DFT results

[r2SCAN] Pt2NiCu9(0001) [P-3m1], 12.5 Å thin film (remark: doubtful: the k-mesh, or the interpolation on it, may be too coarse): work function = 4.90 eV